DFT results

formula, system, functional, remark, result
"TaCl₅ on hydroxyl-covered monoclinic HfO₂ (1̄11) with μ1-OH, bridging OH and H₂O densities of 2.3, 2.3 and 2.3 nm⁻², respectively", molecularly adsorbed at 0.76 per nm², HSE06-D3//r²SCAN+rVV10, not checked against measurements; a bond of the surface opens, adsorption energy (negative if bound) -2.91 eV
"MoOCl4 adsorbed on Si(100)-(2×1), with one Cl on each dimer atom", "coverage 0.85 per nm², intact", HSE06-D3//r²SCAN+rVV10, "not checked against measurements; the gap nearly closes, so it's sensitive to the cell and method", adsorption energy (negative if bound) -0.57 eV
"CF₄ on fully dehydroxylated α-quartz SiO₂(0001), closed by siloxane bridges", molecularly adsorbed at 0.70 per nm², RPBE-D3//r²SCAN+rVV10, not checked against measurements, adsorption energy (negative if bound) -0.14 eV
PF₃ on the (111) surface of rhodium precovered with 6.0 chlorine atoms per nm², lateral cell area: 1.01 nm², rev-vdW-DF2, this method missed its lab check on clean surfaces, adsorption energy (negative if bound) -1.63 eV; change in adsorption energy from the clean surface (positive if weaker) 0.18 eV